First-principles data

Formula & Symmetry & Method & Magnetic moment [μB per atom] \\
\hline
hexagonal silver nickel oxide & P6_3/mmc & r²SCAN+rVV10 & 0.25 \\